crystal; theory; remark; thermochemical threshold at 0 K [eV]
reaction SnH3(OH)(g) + e⁻ → SnH2(OH)⁺(g) + H(g) + 2e⁻; ωB97M-V//ωB97X-D3(BJ); not checked against measurements; 10.59
gas-phase dissociative ionization e⁻ + PMe2(NHMe) → PMe2 + NHMe⁺ (rearranged) + 2 e⁻; PBE0-D3(BJ)//ωB97X-D3(BJ); not checked against measurements; 9.15
gas-phase dissociative ionization e⁻ + GaCpCl2 → GaCl2 + Cp⁺ + 2 e⁻; PBE0-D3(BJ)//ωB97X-D3(BJ); not checked against measurements; 10.82
gas-phase dissociative electron attachment e⁻ + SnH3(OSiMe3) → SnH2(OSiMe3) + H⁻; ωB97M-V//ωB97X-D3(BJ); not checked against measurements; 2.38
gas-phase dissociative attachment (e + FeCl(CO)2 → CO + FeCl(CO)⁻); CCSD(T)//ωB97X-D3(BJ); "not checked against measurements; a ground state's spin is unsure"; -0.95
the gas-phase dissociative electron attachment e⁻ + HSO2 → SO2⁻ + H; r2SCAN-D4//ωB97X-D3(BJ); not checked against measurements; -0.28
F⁻ formation from gaseous RhF5 by electron-induced ion-pair dissociation, leaving RhF4⁺; r2SCAN-D4//ωB97X-D3(BJ); "not checked against measurements; a ground state's spin is unsure"; 10.86
the gas-phase dissociative electron attachment e⁻ + GaMe2(NHtBu) → GaMe2 + NHtBu⁻; B2GP-PLYP-D3(BJ)//ωB97X-D3(BJ); not checked against measurements; 3.03